compound  symmetry  functional  result
BaSrLaAlO5  Ima2  hybrid DFT (HSE06)  volume per atom 15 Å³/atom
SrY₁₁Zn₂S₁₀  P4/nmm, #129  DFT (r2SCAN)  volume per atom 22 Å³/atom
Ba₈Zr₃Ta₄O₂₄  Cmmm, #65  DFT (r2SCAN)  modulus of rigidity (G) 83 GPa; Young's modulus 208 GPa
HfWSe₄Cl₂  C2, #5  hybrid DFT (HSE06)  calculated band gap 1.4 eV